DFT results

| crystal | symmetry | system | theory | remark | result |
|---|---|---|---|---|---|
| C2 Hf1 N3 Ti4 | C2/m | - | r2SCAN meta-GGA | - | separation of the closest pair of atoms 2.100 Å |
| Cl8 F1 Re3 | P1 | pair in the close arrangement | HSE06 hybrid DFT | - | calculated maximum bandgap in the neighbourhood of the Fermi energy 1.459 eV; calculated E_gap (HOMO-LUMO) 1.459 eV |
| RbIrTe2 | R-3m | (11-20) surface, 10.3 Å film | GGA-PBEsol | doubtful: the gap is so narrow that the bands may be crossed or inverted | calculated min. direct gap 0.198 eV |
| Pt1 Rh4 Ti5(101) surface | P4/mmm | film thickness 8.6 Å | r2SCAN meta-GGA | - | surface energy γ 2.29 J m⁻² |
| Cs3K2NaP3H3 | R3 | - | PET-MAD-S 1.6+D3(BJ) (machine-learned potential) | - | polycrystalline shear wave velocity 1.774 km/s; elastic Debye temperature θ_D 191.8 K |
| delta-WN | - | - | GGA-PBEsol | - | density of states N(E) averaged over approximately E_F ± 0.4 eV 0.511 states/eV per atom |
| InGaAl3Sb5 | Imm2 | - | HSEsol | - | calculated maximum bandgap in the neighbourhood of the Fermi energy 1.223 eV; calculated E_gap (HOMO-LUMO) 1.223 eV |
| Cu3 Ir1(112̄0) surface | R3̄m | film thickness 6.5 Å | r2SCAN meta-GGA | - | density of states N(E) averaged over approximately E_F ± 0.2 eV 0.739 states/eV per atom |
| La4 N4 S1 Te3 Ti2 | Amm2 | - | SevenNet-l3i5 (machine-learned potential) | - | G_VRH 35.78 GPa; E_VRH 88.87 GPa; highest zone-center phonon frequency of the computed cell 584.0 cm^-1; alloy formation enthalpy from the I4/mmm parent compounds La₂TiN₂S₂ and La₂TiN₂Te₂ 12.86 meV atom⁻¹; Poisson's ratio ν_H in the Hill approximation 0.242; v_L (polycrystal) 4.088 km/s |
| Ga2 In2 S5 Se1(100) surface | C2 | film thickness 4.6 Å | HSE06 hybrid DFT | - | surface energy γ 0.29 J m⁻² |
| M'-GdTaO₄(010) surface | - | film thickness 5.5 Å | GGA-PBEsol | - | valence band maximum below the vacuum level 7.40 eV |
| Fe1 Pd1 Te2(101̄0) surface | P3̄m1 | film thickness 10.3 Å | r2SCAN+rVV10 | - | density of states N(E) averaged over approximately E_F ± 0.2 eV 0.565 states/eV per atom; electron spin polarization in an energy window around E_F -33.43 %; largest single-site spin moment (m_max) 3.280 μB |
| A15 V₃Au | - | indium substituting for gold, sublattice concentration 1/8 | r2SCAN meta-GGA | - | lattice parameter along the a axis 4.851 Å; average distance from the impurity site to the 12 nearest atoms 2.734 Å; ΔV/V (per-atom volumes) 0.670 % |
| Al2 In1 N6 Sc3 | Cm | neutral aluminum antisite on the scandium site (site 3 of 3), 36-atom supercell | HSEsol | - | calculated maximum bandgap in the neighbourhood of the Fermi energy 2.550 eV; calculated E_gap (HOMO-LUMO) 2.550 eV |
| In1 Pd1 Sr1(001) surface | Pnma | film thickness 16.9 Å | HSE06 hybrid DFT | - | density of states N(E) averaged over approximately E_F ± 0.2 eV 0.491 states/eV per atom |
| Zr3Ti2N5 | Immm | (010) surface, 6.7 Å film | HSE06 hybrid DFT | doubtful | density of states N(E) averaged over approximately E_F ± 0.2 eV 0.339 states/eV per atom |
| Al3 Ca3 Pt1 Sn2 | P6̄2m | - | r2SCAN meta-GGA | - | density of states N(E) averaged over approximately E_F ± 0.2 eV 0.359 states/eV per atom |
| Hg3STe2 | Imm2 | (100) surface, 11.2 Å film | DFT-LDA | - | valence band maximum below the vacuum level 5.13 eV |
| Al2 In1 N3 | Cm | - | SCAN | doubtful: it includes the strain energy of another functional's geometry | formation energy -1.07 eV atom⁻¹ |
| Co2 Ge3 Ni2 Pd2 | Amm2 | - | SOGGA | - | formation energy -0.35 eV atom⁻¹ |
| Cd2 Cs3 Pb2 Rb1 | Pm | neutral lead antisite on the cadmium site, 32-atom supercell | DFT-LDA | - | calculated E_gap (HOMO-LUMO) 0.000 eV |
| YSeO3F | P21/c | P substituting for O (3-fold site), 1 in 12 | DFT-LDA | - | total magnetic moment per cell 1 μB; largest single-site spin moment (m_max) 0.859 μB |
| SnGe | P-6m2 | neutral Ge vacancy (site 2 of 3), 36-atom cell, Ge-rich | DFT-LDA | doubtful | ΔE_f 1.54 eV |
| BaPd2SnSb | P-1 | Sr substituting for Ba, 1 in 6 | GGA-PBEsol | - | density of states N(E) averaged over approximately E_F ± 0.4 eV 0.505 states/eV per atom |
| Al3 Co2 Cu1(110) surface | P4/mmm | film thickness 4.0 Å | HSE06 hybrid DFT | - | density of states N(E) averaged over approximately E_F ± 0.2 eV 0.257 states/eV per atom; largest single-site spin moment (m_max) 1.722 μB |
| Mo1 Ni1 P2 Sr1 | I4̄m2 | - | r2SCAN meta-GGA | - | compression modulus 87 GPa |
| MgV2P2O10 | C2/m | Fe substituting for V, 1 in 6 | r2SCAN meta-GGA | doubtful: two programs disagree under PBEsol | substitutional energy 4.40 eV |
| S6 Sr1 | C2/c | - | DFT-LDA | - | volume 22.3 Å³ per atom |
| Cu2HgSiSSe3 | Cm | - | r2SCAN meta-GGA | - | volume 21.6 Å³ per atom |
| Ag1 Cl6 Rb2 Rh1 | - | (101̄0)-oriented film, film thickness ~12 Å, plane indexed on the ordered lattice, Cs replacing the outermost Rb atoms | mBEEF | - | calculated VBM–CBM gap 1.93 eV |
| Ba2 O6 Sc1 Ti1 | Fm3̄m | - | AM05 | doubtful | formation energy -2.96 eV atom⁻¹ |
| Cu2 Se2 Sr1(112̄0) surface | P3̄m1 | film thickness 6.2 Å | r2SCAN meta-GGA | - | electron affinity χ 2.34 eV |